Simulation summary

In(101)/Ti-terminated Ti₃AlC₂(0001) by r2SCAN+rVV10 → ideal work of separation (W_sep) 3.17 J m⁻², adhesion work (no more than twice the surface energy of the metal) 1.03 J m⁻², contact angle θ 0 °, interface spacing 2.41 Å
Pd(111) on W2C(101) (ζ-Fe2N structure) by r2SCAN+rVV10 → ideal work of separation (W_sep) 4.16 J m⁻², adhesion work (no more than twice the surface energy of the metal) 3.78 J m⁻², contact angle θ 0 °, interface spacing 1.91 Å
R-3m NaYS2(0001) on P-1 In4Sn3O12(001) by r2SCAN+rVV10 → separation work 0.87 J m⁻², minimum interfacial distance 2.19 Å, potential step due to the interface dipole -2.52 eV
TiAlN₂(001) [rock salt (100)]/NdSe(100) by r2SCAN+rVV10 → separation work 1.33 J m⁻², minimum interfacial distance 2.71 Å, work function difference (TiAlN₂ minus NdSe) -0.92 eV